Calculated properties

We ran ωB97M(2) with measured sublimation enthalpies on the reaction Ir(C2H4)2Cp(g) + 11/4 O3(g) → Ir(s) + 3/4 CpH(g) + 2 C2H4(g) + 5/4 CO2(g) + 11/4 O2(g) + 1/4 H2O(g) (remark: the same calculation in ωB97M-V missed its lab check) and found that its change in enthalpy on reaction, ΔH, at 298 K is -10.18 eV.
When the overall reaction Pt(PF3)4 (g) + 2O2 (g) → Pt (s) + 4POF3 (g) is calculated with CCSD(T) with measured sublimation enthalpies, the change in enthalpy on reaction, ΔH, at 298 K is -10.74 eV.
When the overall reaction WCl5(g) + (5/6) (CH3)3CNH2(g) → W(s) + (5/6) CH3CCH(g) + (5/6) HCN(g) + 5 HCl(g) is calculated with ωB97M-V with measured sublimation enthalpies (remark: this method missed its lab check), the change in enthalpy on reaction, ΔH, at 298 K is 3.74 eV.
When the reaction Sc(Me-amd)3(g) + 13/2 SiCl4(g) → ScSi(s) + 11/2 SiCl2(g) + 3 C2H2(g) + 6 HCN(g) + 15 HCl(g) (Me-amd: N,N'-dimethylacetamidinate) is calculated with ωB97M(2) with measured sublimation enthalpies and rev-vdW-DF2's formation energy of the solid (remark: the same calculation in ωB97M-V missed its lab check), the change in enthalpy on reaction, ΔH, at 298 K is 37.72 eV.
When TiSi2(s) growth from the gas-phase reactants TiF4 + 6 SiH3Cl with SiF4, 3 SiCl2 and 9 H2 as gaseous by-products is calculated with ωB97M-V with measured sublimation enthalpies and rev-vdW-DF2's formation energy of the solid (remark: this method missed its lab check), the change in enthalpy on reaction, ΔH, at 298 K is 1.64 eV.
We ran ωB97M-V with measured sublimation enthalpies on the reaction MoO2(acac)2(g) + 1/3 H2O(g) → Mo(s) + 19/3 CO(g) + 11/3 CH4(g) (acac: acetylacetonate) (remark: this method missed its lab check) and found that its change in enthalpy on reaction, ΔH, at 298 K is 2.97 eV.
When the reaction Ni(iPr-dad)2(g) + 10/3 (CH3)2NNH2(g) → Ni(s) + 32/3 CH3NCH2(g) + 4/3 CH4(g) (iPr-dad: 1,4-diisopropyl-1,4-diazabutadiene) is calculated with ωB97M(2) with measured sublimation enthalpies (remark: the same calculation in ωB97M-V missed its lab check), the change in enthalpy on reaction, ΔH, at 298 K is 5.33 eV.
We ran ωB97M(2) with measured sublimation enthalpies on the reaction Rh(Me-amd)(CO)2(g) → Rh(s) + CH3NC(CH3)NCH2(g) + 2 CO(g) + 1/2 H2(g) (Me-amd: N,N'-dimethylacetamidinate) (remark: the same calculation in ωB97M-V missed its lab check) and found that its change in enthalpy on reaction, ΔH, at 298 K is 1.81 eV.
When the reaction 8 Ti(CH3)Cl3(g) + SiCl4(g) + 4 H2(g) → TiSi(s) + 7 TiCl4(g) + 8 CH4(g) is calculated with ωB97M-V with measured sublimation enthalpies and rev-vdW-DF2's formation energy of the solid (remark: this method missed its lab check), the change in enthalpy on reaction, ΔH, at 298 K is -7.35 eV.
When the reaction 2 NiCp(NO)(g) + 3 AlI3(g) + 21/2 H2(g) → Ni2Al3(s) + 2 CpH(g) + 2 NH3(g) + 2 H2O(g) + 9 HI(g) is calculated with ωB97M(2) with measured sublimation enthalpies and rev-vdW-DF2's formation energy of the solid (remark: the same calculation in ωB97M-V missed its lab check), the change in enthalpy on reaction, ΔH, at 298 K is 0.19 eV.
We ran CCSD(T) with measured sublimation enthalpies on the reaction Ru(acac)2(CO)2(g) + 2 SiH4(g) → Ru(s) + 2 SiH3OC(CH3)(CHC(CH3)(O))(g) + CHCOH(g) + 1/2 O2(g) (acac: acetylacetonate) and found that its change in enthalpy on reaction, ΔH, at 298 K is 3.85 eV.
We ran CCSD(T) with measured sublimation enthalpies and rev-vdW-DF2's formation energy of the solid on the reaction NiCp(NO)(g) + SiCl4(g) + 5 H2(g) → NiSi(s) + CpH(g) + 4 HCl(g) + NH3(g) + H2O(g) and found that its change in enthalpy on reaction, ΔH, at 298 K is -1.28 eV.
When the reaction Co(CH2CHCH2)(CO)3(g) + 1/2 CH3CH2OH(g) → Co(s) + 3/2 CH2CCH2(g) + 1/2 CH3CHO(g) + 3/2 CO2(g) is calculated with ωB97M(2) with measured sublimation enthalpies (remark: the same calculation in ωB97M-V missed its lab check), the change in enthalpy on reaction, ΔH, at 298 K is 3.81 eV.
When the reaction Cu(hfac)(vtms)(g) + Al(CH3)3(g) → Cu(s) + Al(hfac)(CH3)2(g) + vtms(g) + CH3(g) (hfac: hexafluoroacetylacetonate, vtms: vinyltrimethylsilane, SiC5H12) is calculated with ωB97M(2) with measured sublimation enthalpies (remark: the same calculation in ωB97M-V missed its lab check), the change in enthalpy on reaction, ΔH, at 298 K is 0.08 eV.
When MoSi2(s) growth from the gas-phase reactants MoBr4 + 3 SiH3CH3 with SiBr4, 3 H2 and 3 CH4 as gaseous by-products is calculated with ωB97M(2) with measured sublimation enthalpies and rev-vdW-DF2's formation energy of the solid (remark: the same calculation in ωB97M-V missed its lab check), the change in enthalpy on reaction, ΔH, at 298 K is -5.22 eV.
When the reaction Cu(hfac)(vtms)(g) + 2 Al(CH3CH(CH2)CH3)3(g) → CuAl2(s) + vtms(g) + 3/5 CF2CCHCCF(g) + 11/10 CH3CH(CH3)CH3(g) + 49/10 CH3C(CH2)CH3(g) + 2 CO(g) + 21/5 HF(g) (hfac: hexafluoroacetylacetonate, vtms: vinyltrimethylsilane, SiC5H12) is calculated with ωB97M(2) with measured sublimation enthalpies and rev-vdW-DF2's formation energy of the solid (remark: the same calculation in ωB97M-V missed its lab check), the change in enthalpy on reaction, ΔH, at 298 K is 4.92 eV.
When the reaction Ni(dmap)2(g) + AlH3(N(CH3)3)(g) → NiAl(s) + 2 CH3N(CH3)CH2C(CH3)O(g) + N(CH3)3(g) + 5/2 H2(g) (dmap: 1-dimethylamino-2-propoxide) is calculated with CCSD(T) with measured sublimation enthalpies and rev-vdW-DF2's formation energy of the solid, the change in enthalpy on reaction, ΔH, at 298 K is 0.26 eV.
When the reaction TaH3Cp2(g) + 2/3 Si3H8(g) → TaSi2(s) + 2 CpH(g) + 19/6 H2(g) is calculated with ωB97M(2) with measured sublimation enthalpies and rev-vdW-DF2's formation energy of the solid (remark: the same calculation in ωB97M-V missed its lab check), the change in enthalpy on reaction, ΔH, at 298 K is -0.26 eV.